a free-standing (001) film of 6 cation layers cut from tetragonal (P42/nmc) Hf0.5Zr0.5O2, indexed on a 3.6 × 3.6 × 5.2 Å cell, Hf and Zr in alternate planes, with 2 H2O taken up on each face per 26 Å² cell
functional: r2SCAN+rVV10
remark: this method missed its lab check; it may have no barrier to the lower form; only metastable
surface energy (mean of both faces, relative to the crystal and free H2O at 0 K): -0.11 J m-2
[E(slab + n H<sub>2</sub>O) − E(bare slab) − n E(H<sub>2</sub>O)]/n: -1.450 eV